r2SCAN predicts that Ta4Al3Ru (space group Im-3m) (remark: doubtful: the cell is unstable against strain in DFT) has an elastic stiffness constant C11 of 115.5 GPa, an elastic stiffness constant C12 of 224.6 GPa and an elastic stiffness constant C44 of 39.98 GPa.
LDA gives aluminum antimonide (space group #119) (remark: doubtful: the cell is unstable against strain in DFT) an elastic stiffness constant C11 of 65.93 GPa, an elastic stiffness constant C12 of 95.60 GPa, an elastic stiffness constant C13 of 49.52 GPa, an elastic stiffness constant C33 of 85.36 GPa and an elastic stiffness constant C44 of 25.13 GPa.